Q: What does PET-MAD-S 1.6 (machine-learned potential) give for monoclinic ordered AgAlS0.5Te0.5Se (space group #5)?
A: The atomic volume is 25 Å3/atom.